First-principles data

[r2SCAN meta-GGA] Ta (Im-3m), freestanding 0.66-nm-thick (100)-oriented thin film, 4 monolayers (remark: this method missed its lab check on elements' work functions): electron work function = 3.85 eV